## bare θ-TaN(0001), ending in Ta, surface Ta atom (bonded to H and 3 N, and to O and C of the adsorbate; level with the adsorbate-free surface's top heavy atom) beside reacted acetic acid (split into C2H3O (on Ta), O (on Ta) and H (on Ta)), adsorbed at an areal density of 1.12/nm²
PBEsol ΔSCF on r²SCAN+rVV10 geometries results
remark: its lab check passed, but had no case like this; the surface is metastable, as it has a lower form; its calibration, in a metal, may not carry over; other products may be lower
BE(Ta 4f7/2) relative to the Fermi edge with single-line experimental calibration: 22.97 eV

## clean (110) surface of tantalum, surface Ta atom (bonded to 10 Ta, and to N of the adsorbate; 0.3 Å above the adsorbate-free surface's top heavy atom; one of 4 alike) beside the adsorbed product of the step Hf(NMe2)4 → Hf(NMe2)3* + NMe2*, adsorbed at an areal density of 0.81/nm²
PBEsol ΔSCF on r²SCAN+rVV10 geometries results
remark: its lab check passed, but had no case like this; the product may have lower forms
BE(Ta 4f7/2) relative to the Fermi edge with single-line experimental calibration: 22.13 eV
EB(Ta 4f7/2) − EB(substrate Ta 4f7/2): 0.57 eV